O vacancy in amorphous In–Ga–O with a cation ratio In:Ga of 1:1 / HISS (remark: a learned potential made the glass; not checked against measurements) / standard deviation over samples of the +2/0 transition level, between each charge's most stable site 0.16 eV